Computed values

| crystal | symmetry | functional | remark | result |
|---|---|---|---|---|
| C₂H₃N | No. 36 | r2SCAN+rVV10 | - | 44 component of the elastic stiffness tensor in Voigt notation 12.9 GPa; 55 component of the elastic stiffness tensor in Voigt notation 8.3 GPa; 66 component of the elastic stiffness tensor in Voigt notation 4.8 GPa |
| FrHPO₃F | No. 2 | r2SCAN + SOC | - | spin splitting of the valence band 0.00 meV; k-linear spin-splitting coefficient of the valence band 0.00 eV Å; spin splitting of the conduction band 0.00 meV; conduction-band spin-splitting coefficient α 0.00 eV Å |
| Cs₂MgGeTe₄ | No. 121 | r2SCAN+rVV10 | - | average electron effective mass 0.51 m_0 |
| Ba₅P₅I₃ | No. 12 | r2SCAN+rVV10 | metallic, and in good metals electrons carry most of the heat | B/G 2.04; longitudinal sound velocity v_L 3.40 km/s; v_t 1.85 km/s; Debye velocity 2.07 km/s; Debye temperature θ_D 188 K; amorphous limit of the lattice thermal conductivity 0.37 W/m-K |
| Y₃Ni₄In₄ | No. 71 | r2SCAN meta-GGA | - | unscreened Drude ħω_p 3.61 eV; minimum unscreened plasma energy over polarizations 2.78 eV; lowest volume plasmon energy E_p 12.98 eV; −ε′/ε″ (633 nm) 0.13; solar absorptivity of the opaque material 39 %; daylight transmittance of a 10 nm film 25 % |
| La4SbSeS2 | P2/m | r2SCAN+rVV10 | - | mean atoms-in-molecules (AIM) charge on La 1.57 e; mean atoms-in-molecules (AIM) charge on Sb -1.66 e; mean atoms-in-molecules (AIM) charge on Se -1.45 e; mean atoms-in-molecules (AIM) charge on S -1.58 e |
| Sc₃Mg₂Zn₂ | No. 12 | r2SCAN meta-GGA | - | calculated E_gap 0.0 eV |
| NaCoScCl₆ | No. 163 | r2SCAN+U | - | ⟨μ_spin(Co)⟩ including induced moments 3 μ_B |